Calculated properties

Formula & Space group & System & Theory & Result \\
\hline
ordered Cd$_{0.4}$Hg$_{0.6}$S$_{0.6}$Se$_{0.4}$ & Imm2, No. 44 & -2.4% biaxial strain in the (001) plane & PBEsol & lowest optical phonon at the zone centre (negative if imaginary) 19.64 cm⁻¹ \\
InGa$_{2}$P$_{3}$ & Imm2, No. 44 & - & r2SCAN & density 4.377 g/cm³; mean distance to the nearest neighbour 2.388 Å; lattice constant a 3.951 Å; lattice constant b 11.87 Å; lattice constant c 5.615 Å; mean distance from the P site to its 4 nearest neighbours 2.428 Å \\